Calculated properties

crystal & symmetry & case & theory & remark & hole mass (harmonic mean over directions) [m_e] \\
\hline
KScAg$_4$O$_4$ & I$\bar{4}$m2, tetragonal & at 5 GPa & DFT-r2SCAN & doubtful & 1.694 \\